First-principles data

According to CHGNet 0.3.0 (machine-learned potential), H8Fe3P2O12 [P2_1/c] (remark: without LO-TO splitting) has a highest Γ-point phonon frequency of 3032 cm^-1. At the EAM (force field) level, Co4Ni3Pt [P2/m] (remark: without LO-TO splitting) shows a highest Γ-point phonon frequency of 307 cm^-1. At the PET-MAD-S 1.6 (machine-learned potential) level, RbMgCuTe2 [I-4m2] (remark: without LO-TO splitting) shows a highest Γ-point phonon frequency of 285 cm^-1. According to DFT (PBEsol), K5CuAs2 [R-3m] (remark: without LO-TO splitting) has a highest Γ-point phonon frequency of 269 cm^-1. According to PET-MAD-S 1.6+D3(BJ) (machine-learned potential), CCl3F3Si [C2/m] (at 3 GPa) (remark: without LO-TO splitting) has a highest Γ-point phonon frequency of 1160 cm^-1. At the DFT (PBEsol) level, Zr3HfO8 [Pmm2] (+3% shear strain between [100] and [010]) (remark: without LO-TO splitting) shows a highest Γ-point phonon frequency of 685 cm^-1. According to HSE06 hybrid DFT, Pt9AuSn2 [P4/mmm] (remark: without LO-TO splitting) has a highest Γ-point phonon frequency of 181 cm^-1. According to DFT (PBEsol), UCr2 [Imma] (remark: without LO-TO splitting) has a highest Γ-point phonon frequency of 372 cm^-1.